Simulation summary

crystal & symmetry & functional & magnetic moment per atom [μB/atom] \\
\hline
BaU2O7 & I4/mmm & r2SCAN & 0.0 \\
WCl3 & Immm & r2SCAN+U+rVV10 & 0.0 \\
CaYMnGe2 (calcium yttrium manganese germanide) & Cmcm & r2SCAN & 0.0 \\
CaAl2Si2-type BaCd2As2 & - & PBE & 0.0 \\
KNa(NO3)2 & R-3 & r2SCAN+rVV10 & 0.0 \\
AuCdSn3 & R3m & r2SCAN & 0.0 \\
Cr2Co3Ge2 (chromium cobalt germanide) & R3m & r2SCAN & 0.0 \\
Co3ZnH (cobalt zinc hydride) & Pm-3m & r2SCAN & 0.8 \\